Simulation summary

PBEsol run on ZnGeAsP (space group I212121) (remark: doubtful: it includes the strain energy of another functional's geometry) finished: E_form = -0.16 eV/atom
r²SCAN run on ZnPb (space group Pm-3m), (110) surface, 15.5 Å film finished: electronic density of states near the Fermi level (within about 0.2 eV) = 0.487 states/eV per atom
PET-OMat-S (machine-learned potential) run on Au4Ag (space group R-3m, rhombohedral) finished: compression modulus = 124 GPa
r²SCAN run on CdHgSSe (space group P3m1, trigonal), point defect Li_i (q = 0), simulation box of 36 atoms finished: max. displacement of host atoms = 0.270 Å
PBE run on cubic spinel cadmium indate finished: calculated maximum gap around the Fermi energy = 0.915 eV, calculated energy of the lowest unoccupied state relative to the highest occupied state = 0.915 eV
rigid-ion Morse (force field) run on Zn2SiO4 (space group Pbam), (010) surface, 14.1 Å film finished: surface energy σ = 1.62 J/m²
MACE-MPA-0 (machine-learned potential) run on ordered SnSe0.875S0.125 (space group Cm, monoclinic) (remark: doubtful: it includes the strain energy of another functional's geometry) finished: excess enthalpy over a mechanical mixture of Pnma SnS and Pnma SnSe = 0.801 meV atom⁻¹
LDA run on palladium (space group Fm-3m, cubic) finished: compression modulus = 234 GPa; vs expt.: bulk modulus 180.8 GPa (fcc)
PBE run on TiRuO4 (space group Cmmm) finished: mean atomic volume = 10.8 A^3/atom
PBEsol run on L21 Ni2MnSi, point defect V_Ni (q = 0), simulation box of 32 atoms finished: mean outward relaxation of the nearest neighbours around the defect = -0.108 Å, max. displacement of host atoms = 0.223 Å
r²SCAN+D4 run on rhombohedral antimony(III) telluride, 2D slab, 1L nanosheet finished: ionization energy = 5.09 eV
PBEsol run on ordered GeS1.25Se0.75, 2D slab (remark: doubtful) finished: work function φ = 5.65 eV
PBE run on HfZrCN (space group P4/mmm), Bi substituting for Hf, 1 in 8 finished: electronic density of states near the Fermi level (within about 0.4 eV) = 0.220 states/eV per atom
r²SCAN+rVV10 run on W2RuIrO8 (space group Cmm2, orthorhombic), point defect Ir_W (q = 0) (site 2 of 2), simulation box of 24 atoms (remark: doubtful: the average over energy may be far from the value at the Fermi level itself, and can even change the other way) finished: electronic density of states near the Fermi level (within about 0.4 eV) = 0.267 states/eV per atom
r²SCAN run on ordered Cd0.2Hg0.8S (space group I-4m2, tetragonal), point defect V_S (q = 0) (site 3 of 3), simulation box of 30 atoms finished: calculated maximum gap around the Fermi energy = 0.956 eV, calculated energy of the lowest unoccupied state relative to the highest occupied state = 0.956 eV
MACE-MPA-0 (machine-learned potential) run on L12 Ag3In, point defect Cd_In, 1 of 8 replaced finished: ΔE_sub = -0.04 eV